PBEsol gives Si: silicon with 3 Cu added and 1 Si removed, in charge state +1, structure 82388e an energy difference ΔE with respect to the starting configuration of -1.29 eV. PBEsol gives Al2O3: α-Al2O3 with 1 C, 1 N and 1 O added, and 2 Al removed, in charge state −1, structure 50b215 an energy difference ΔE with respect to the starting configuration of -2.40 eV.